crystal, symmetry, system, theory, remark, result
ordered Mo₀.₅W₀.₅O₃, P4mm, -0.8% uniaxial deformation along [110], SevenNet-l3i5 (machine-learned potential), -, energy relative to the unstrained structure 1.252 meV/atom; uniaxial normal stress (compression negative) -3.457 GPa
Cd₃In, Pm3̄m, (001) plane strained biaxially by +2.4%, rSCAN, doubtful, energy relative to the unstrained structure 5.946 meV/atom
AgZnGaS3, Cm, +2% biaxial strain in the (001) plane, r2SCAN, -, "energy relative to the unstrained structure 4.549 meV/atom; average in-plane normal stress (+ tensile, − compressive) 1.806 GPa"
TiAu₄, Pnma, "+1.5% equibiaxial strain in (001), other strain components zero", MACE-MPA-0 (machine-learned potential), -, "energy relative to the unstrained structure 7.580 meV/atom; average in-plane normal stress (+ tensile, − compressive) 4.410 GPa"
FeNi9Zn2, P4/mmm, -1% biaxial strain in the (001) plane, PET-OMat-S (machine-learned potential), -, "energy relative to the unstrained structure 1.431 meV/atom; average in-plane normal stress (+ tensile, − compressive) -2.104 GPa"
SnSi8C, R3m, "-2.4% uniaxial strain along [11-20], other dimensions held", PET-OMat-S (machine-learned potential), -, energy relative to the unstrained structure 4.804 meV/atom; uniaxial normal stress (compression negative) -3.276 GPa
ZrB12, Fm-3m, "+2.4% biaxial strain in the (111) plane, other dimensions held", CHGNet 0.3.0 (machine-learned potential), -, "energy relative to the unstrained structure 11.28 meV/atom; average in-plane normal stress (+ tensile, − compressive) 8.188 GPa"
Cu2HfTe3, C2/m, -2.4% uniaxial strain along [100], BEEF-vdW, -, energy relative to the unstrained structure 3.479 meV/atom; uniaxial normal stress (compression negative) -1.796 GPa